Computed values

crystal & space group & theory & energy of formation [eV per atom] \\
\hline
ScPd$_{5}$S & P4/mmm & r2SCAN & -0.63 \\
Rb2AgNp3O12 & R-3m & r2SCAN & -2.39 \\
Ti$_{2}$NiPd & Pm & r2SCAN & -0.42 \\
CuZnPdF6 & C2/c & r2SCAN+U & -1.94 \\
Y$_{2}$Rh$_{2}$Al$_{3}$ & C2/m & r2SCAN & -0.90 \\
CsBiF$_{4}$ & Cmcm & r2SCAN & -2.73 \\
Sr$_{2}$Au$_{3}$Bi & Fmmm & r2SCAN & -0.79 \\
KNaZrS3 & C2/c & r2SCAN+rVV10 & -1.68 \\
Ca$_{3}$Cu & Pnma & r2SCAN & -0.04 \\
VPtGe & P2$_{1}$/m & r2SCAN & -0.47 \\
MnGeF$_{4}$ & C2/c & r2SCAN+U & -2.46 \\
Ce$_{2}$O$_{2}$Se & P$\bar{3}$m1 & r2SCAN & -3.32 \\
NiRhCu$_{2}$ & P4mm & r2SCAN & 0.04 \\
Ni6ZnB2 & Immm & r2SCAN & -0.22 \\
Mg6IrBi2 & Immm & r2SCAN+rVV10 & -0.25 \\
ScNiAuZn & F$\bar{4}$3m & r2SCAN & -0.47 \\
Zn$_{2}$Al$_{2}$S$_{5}$ & P2$_{1}$ & r2SCAN & -1.14 \\
NbPd$_{5}$Al & P4/mmm & r2SCAN & -0.55 \\
CaGa3(BO3)4 & R32 & r2SCAN & -2.40 \\
Sr3Cu & Cmcm & r2SCAN+rVV10 & 0.04 \\
K$_{2}$ReBrCl$_{6}$ & P1 & r2SCAN+rVV10 & -1.34 \\
SrAg3Al & Cmcm & r2SCAN & -0.20 \\
Ti$_{10}$Sb$_{6}$P & P$\bar{3}$1m & r2SCAN & -0.72 \\
D-type Er$_{2}$S$_{3}$ & - & r2SCAN & -2.40 \\